## a-InGaZnO$_{4}$ cooled at a rate of 3 × 10¹² K/s, In atom (bonded to 7 O; to 6 O without the defect; 2.84 Å from the defect) at interstitial H (charge -1; as a hydroxyl; nearest metals Ga at 2.4 Å, Zn at 2.5 Å, Zn at 2.6 Å, In at 2.7 Å and In at 2.8 Å)
HSE06 on r2SCAN geometries results
remark: such values missed their lab check, which had only other elements; a learned potential made the glass; metals trap two of the electrons, and in HSE06 such forms are almost never as stable as charge +1; includes a lasting rearrangement of the glass
¹¹⁵In quadrupolar coupling constant C_Q: 195 MHz